## Rb$_3$UO$_4$ (Cmmm)
r2SCAN+U results
E$_{hull}$: 0.0 meV per atom
mass per unit volume: 5.79 g/cm^3

## Na$_3$LiFeH$_6$ (R$\bar{3}$m)
r2SCAN + SOC results
energy separation of the spin-split valence bands: 0.00 meV
linear spin-splitting coefficient for holes: 0.00 eV Å
CB spin splitting: 0.00 meV
coefficient α of the linear-in-k spin splitting in the conduction band: 0.00 eV Å

## Mg$_2$Rh$_3$Sb$_2$ (R3m)
DFT (r2SCAN) results
shortest Mg–Rh distance: 2.63 angstrom
shortest Rh–Sb distance: 2.65 angstrom

## LaCuInGa2 (Imm2)
DFT (r2SCAN) results
elastic modulus c$_{44}$: 46.5 GPa
elastic modulus c$_{55}$: 62.0 GPa
elastic modulus c$_{66}$: 51.6 GPa

## HfZr$_3$ (Pmmn)
DFT (r2SCAN) results
Hf 5d contribution to N(E$_F$) in states per eV per Hf atom: 0.60
Zr 4d contribution to N(E$_F$) in states per eV per Zr atom: 0.67

## KLaMgBr$_6$ (P$\bar{3}$1c)
r2SCAN+rVV10 results
valence-band separation E$_{v1}$ − E$_{v2}$: 0.00 eV

## Ca2Fe(PO4)2·4H2O (P-1)
r2SCAN+U results
E$_{hull}$: 0.0 meV per atom
mass per unit volume: 2.83 g/cm^3
measured: density = 2.811 g/cm³ (anapaite, calculated from X-ray cell)

## Ba2PdGa10 (I4/mmm)
DFT (r2SCAN) results
R(450 nm): 58 %
R(550 nm): 57 %
R(633 nm): 57 %
R(650 nm): 58 %

## Fe$_3$CoGa (Cm)
DFT (r2SCAN) results
V/N: 12 Å³ per atom

## bcc elemental tin
DFT (r2SCAN) results
per-atom electron population of the occupied Sn(5s) states: 1.7
barycentre of the filled part of the Sn 5s band referenced to the Fermi energy: -6.52 eV
per-atom electron population of the occupied Sn(5p) states: 2.3
barycentre of the filled part of the Sn 5p band referenced to the Fermi energy: -3.30 eV

## CoCuGa$_2$ (P4/mmm)
DFT (r2SCAN) results
per-atom electron population of the occupied Co(3d) states: 8.0
barycentre of the filled part of the Co 3d band referenced to the Fermi energy: -2.00 eV
per-atom electron population of the occupied Cu(3d) states: 9.7
barycentre of the filled part of the Cu 3d band referenced to the Fermi energy: -3.97 eV
per-atom electron population of the occupied Ga(4s) states: 1.1
barycentre of the filled part of the Ga 4s band referenced to the Fermi energy: -7.78 eV

## KCdMnCl$_6$ (C2/c)
r2SCAN+U+rVV10 results
effective mass of holes at 12° to the a-axis: 3.4 m0
effective hole mass along a direction tilted 12° from the normal to the a–b plane: 18 m0
hole effective mass along the b axis: 25 m0

## In9Ga2Sn (P4/mmm)
DFT (r2SCAN) results
imaginary part of the interband dielectric function at 0.5 eV: 171
imaginary part of the interband dielectric function at 0.75 eV: 69
imaginary part of the interband dielectric function at 1 eV: 38
imaginary part of the interband dielectric function at 1.25 eV: 35
imaginary part of the interband dielectric function at 1.5 eV: 37
imaginary part of the interband dielectric function at 2 eV: 17

## HfTiNi2Cu2Al2 (P-4m2)
DFT (r2SCAN) results
spectral position of the reflectivity minimum: 620 nm
dip reflectivity R$_{dip}$: 40 %

## SrCa2WO6 (R3)
hybrid DFT (HSE06) results
calculated electronic band gap: 5.1 eV

## ZrIrSi$_2$ (Cmcm)
DFT (r2SCAN) results
Bader volume averaged over Zr sites: 14.2 Å³
Bader volume averaged over Ir sites: 25.2 Å³
Bader volume averaged over Si sites: 12.6 Å³

## Pb$_2$Cu$_{10}$O$_4$(SeO$_3$)$_4$Cl$_7$ (Cm)
hybrid DFT (HSE06) results
maximum magnitude of the atomic-sphere moment μ(Cu): 0.74 Bohr magnetons
maximum magnitude of the atomic-sphere moment μ(O): 0.19 Bohr magnetons

## MnTa2S5 (Cmcm)
r2SCAN+rVV10 results
remark: elastically unstable
elastic modulus c$_{11}$: 146 GPa
elastic modulus c$_{12}$: 9.3 GPa
elastic modulus c$_{13}$: 22.1 GPa
elastic modulus c$_{22}$: 32.3 GPa
elastic modulus c$_{23}$: 16.4 GPa
elastic modulus c$_{33}$: 136 GPa

## ScZrMnCo$_3$ (R3m)
DFT (r2SCAN) results
per-atom electron population of the occupied Co(3d) states: 7.8
barycentre of the filled part of the Co 3d band referenced to the Fermi energy: -2.33 eV

## Sn2SbAs (R3m), 121Sb Mössbauer spectrum
r2SCAN+rVV10 results
Sb Mössbauer shift δ (w.r.t. InSb): -1.66 mm/s
antimony nuclear quadrupole coupling e²Qq: 0.56 mm/s
electric field gradient V$_{zz}$ at Sb: -1.29 ×10²¹ V/m²
EFG asymmetry (Sb): 0.00

## Y3Mg4 (P63/m)
DFT (r2SCAN) results
Y 4d contribution to N(E$_F$) in states per eV per Y atom: 1.29

## ZrTa$_5$C$_5$ (C2/m)
DFT (r2SCAN) results
imaginary part of the interband dielectric function at 3 eV: 13
imaginary part of the interband dielectric function at 5 eV: 11

## PbZr$_3$O$_4$F$_6$ (Fm$\bar{3}$m)
r2SCAN + SOC results
energy separation of the spin-split valence bands: 0.00 meV
linear spin-splitting coefficient for holes: 0.00 eV Å
CB spin splitting: 0.00 meV
coefficient α of the linear-in-k spin splitting in the conduction band: 0.00 eV Å

## VFeCo$_2$ (R$\bar{3}$m)
DFT (r2SCAN) results
electric field gradient V$_{zz}$ at Fe: -2.28 ×10²¹ V/m²
EFG asymmetry (Fe): 0.23
electric field gradient V$_{zz}$ at Co: 1.38 ×10²¹ V/m²
EFG asymmetry (Co): 0.48
Co quadrupolar coupling constant C$_Q$ (absolute value): 14.0 MHz
highest zero-field quadrupole resonance frequency of the Co nuclei: 2.93 MHz

## W6AlGe (Pm-3)
DFT (r2SCAN) results
per-atom electron population of the occupied Ge(4p) states: 3.0
barycentre of the filled part of the Ge 4p band referenced to the Fermi energy: -5.00 eV

## Cr$_2$MnRu (P4mm)
DFT (r2SCAN) results
⟨ε$_2$^inter⟩ (800–2500 nm): 35

## Ba3Sn2Sb2 (C2/m)
r2SCAN+rVV10 results
E$_{hull}$: 31 meV per atom
cohesive energy: 3.72 eV atom⁻¹
mass per unit volume: 5.61 g/cm^3
formation energy with SOC: -0.984 eV atom⁻¹

## NiCu$_2$Al$_4$ (I4/mmm)
DFT (r2SCAN) results
imaginary part of the interband dielectric function at 3 eV: 15
imaginary part of the interband dielectric function at 5 eV: 7.5

## Y2VCoSi2C (Cm)
DFT (r2SCAN) results
⟨ε$_2$^inter⟩ (800–2500 nm): 27

## Cs$_2$CePmSe$_4$ (P2/m)
r2SCAN+rVV10 results
remark: 4f levels left out
E$_{hull}$: 0.0 meV per atom
mass per unit volume: 5.24 g/cm^3
M$_{tot}$ (excl. Pm 4f): 0.00 μB per formula unit

## Na$_6$Cl$_5$F (C2/m)
DFT (r2SCAN) results
per-atom electron population of the occupied Cl(3p) states: 5.8
barycentre of the filled part of the Cl 3p band referenced to the valence band edge E$_v$: -0.92 eV
per-atom electron population of the occupied F(2p) states: 5.8
barycentre of the filled part of the F 2p band referenced to the valence band edge E$_v$: -1.63 eV

## Ba$_2$InGa$_3$Ge$_4$ (P$\bar{4}$m2)
DFT (r2SCAN) results
remark: metallic, and in good metals electrons carry most of the heat
B/G: 2.99
longitudinal sound velocity: 3.52 km/s
shear wave velocity: 1.69 km/s
average sound velocity: 1.90 km/s
T$_D$: 196 K
minimum lattice thermal conductivity: 0.46 W/mK